Simulation summary

Task: estimate the PBE0 result for YCrF$_{6}$ (space group No. 148) ((0001) biaxial strain, ε = -1.5%) (remark: without LO-TO splitting).
Answer: highest Γ-point phonon frequency 647 cm⁻¹